Simulation summary

S substituting for O (next to 1 Si) in Ba3SiO5 (I4/mcm) (1 in 20) was studied in hybrid DFT (HSE06), where its lattice constant a equals 7.486 angstrom, its lattice constant c equals 11.19 angstrom, its mean dopant–nearest-neighbour distance equals 2.109 angstrom and its relative change in mean atomic volume equals 4.488 %. Within r2SCAN+D3(BJ)-ATM, a neutral K vacancy defect (site 1 of 2) in monoclinic potassium yttrium bismuth sulfide K₂YBiS₄ (P2/m, no. 10) (32-atom cell) is found to have a calculated maximum bandgap in the neighbourhood of the Fermi energy of 2.494 eV and a calculated electronic gap between occupied and empty levels of 0.000 eV. A neutral O vacancy defect (site 5 of 8) in monoclinic ordered Hf₀.₂₅Ti₀.₇₅O₂ (Cm, no. 8) (36-atom cell, from the pure elements) was studied in hybrid DFT (HSE06) (remark: doubtful: it includes the strain energy of another functional's geometry), where its formation energy E_f equals 6.2 eV. tetragonal Pu₄SO₃F₄ (I-42m, no. 121) was studied in SevenNet-l3i5 (machine-learned potential), where its E_f equals -3.2 eV atom⁻¹.